Simulation summary

gas-phase dissociative electron attachment e⁻ + SiHEt2 → SiEt2⁻ + H by PBE0-D3(BJ)//ωB97X-D3(BJ) (remark: not checked against measurements) -> thermochemical threshold energy at 0 K 2.23 eV